PBEsol ΔSCF on r²SCAN+rVV10 geometries gives a surface Ta atom (bonded to H and 10 Ta; level with the adsorbate-free surface's top heavy atom; one of 2 alike) beside the adsorbed product of the step Et* → CH2=CH2* + H* (earlier: Et is adsorbed alone) on clean Ta(110) (areal coverage of 0.81 per square nanometer) (remark: the product may have lower forms) an E_B(Ta 4f7/2) (E_F = 0, calibrated to one experimental line) of 21.87 eV and a Ta 4f7/2 binding energy shift relative to the substrate peak of 0.31 eV.

r²SCAN ΔSCF on r²SCAN+rVV10 geometries gives a surface Ta atom (bonded to 5 N, and to Cl of the adsorbate; 0.6 Å below the adsorbate-free surface's top heavy atom; one of 3 alike) beside intact adsorbed SiHCl3 on clean, distorted cubic TaN(100) surface (areal coverage of 0.65 per square nanometer) (remark: its lab check passed, but had no case like this; the thin slab distorts; the surface is metastable, as it has a lower form; partly dissociated, with a bond stretched by over 18%; the slab is probably too thin, so it may be 0.4 eV off; its calibration, in a metal, may not carry over; at best metastable, as a reacted form is lower) an E_B(Ta 4f7/2) (E_F = 0, calibrated to one experimental line) of 24.00 eV.